According to r²SCAN, V₄Mo₃Ru₂ (P3̄m1) has a formation energy of -0.25 eV per atom.

According to r2SCAN+rVV10, ordered GeZnSe₀.₅Te₁.₅ (P3m1) has a formation energy of -0.13 eV per atom.

According to SevenNet-l3i5+D3(BJ) (machine-learned potential), Ga₄Al₃PAs₆ (R3m) has a formation energy of -0.39 eV per atom.

Experiment gives ThOF2 (phase not stated) a formation enthalpy of -398.8 kcal/mol, or -4.323 eV/atom. At the GGA-PBEsol level, ThOF₂ (Pmmn) shows a formation energy of -3.97 eV per atom.

According to r²SCAN, AuAgF₆ (P312) has a formation energy of -1.20 eV per atom.

At the MACE-MPA-0 (machine-learned potential) level, LaTaO4 (Cmc21) shows a formation energy of -3.43 eV per atom.

At the PET-OMat-S (machine-learned potential) level, CdBe₄SSe₄ (R3m) shows a formation energy of -0.72 eV per atom.

According to DFT-LDA, AgHgF3 (Pm-3m) has a formation energy of -1.27 eV per atom.

According to HSE, AgGaOS (P2₁/c) (remark: doubtful: it includes the strain energy of another functional's geometry) has a formation energy of -0.99 eV per atom.

At the r2SCAN+D3(BJ) level, ZrTeS₄ (P2/m) shows a formation energy of -0.92 eV per atom.

At the GGA-PBEsol level, RuNi₃Rh₃Al (R3m) shows a formation energy of -0.08 eV per atom.

According to r2SCAN+D3(BJ), Zr₃S₂Se₄ (P3m1) has a formation energy of -1.67 eV per atom.

According to mBEEF, Nb₃WSe₆ (R3) (remark: doubtful: it includes the strain energy of another functional's geometry) has a formation energy of -0.45 eV per atom.

At the r²SCAN level, Cu₃I₂ClBr₆ (C2/m) shows a formation energy of -0.30 eV per atom.

According to MACE-MPA-0 (machine-learned potential), Sc₃Hf₂TaIr₆ (Cmmm) has a formation energy of -0.89 eV per atom.

At the DFT-LDA level, Li₂MgY₃S₆ (C2/m) (remark: doubtful: it includes the strain energy of another functional's geometry) shows a formation energy of -1.96 eV per atom.